HSE06 on r2SCAN geometries predicts that an O atom (of a hydroxyl; neighbours Ga at 1.87 Å (which has 4 O), In at 2.26 Å (6 O); H at 0.983 Å; 0.98 Å from the defect) at interstitial H (charge +1; as a hydroxyl; nearest metals Ga at 2.4 Å, Ga at 2.6 Å, In at 2.7 Å, In at 2.8 Å and Ga at 2.9 Å) in a-InGaZnO₄ cooled at a rate of 270 × 10¹² K/s (remark: such values missed their lab check; a learned potential made the glass; the sign means little, as η is near 1) has a quadrupole coupling C_Q of ¹⁷O of 5.67 MHz and a field-gradient asymmetry η of 0.83.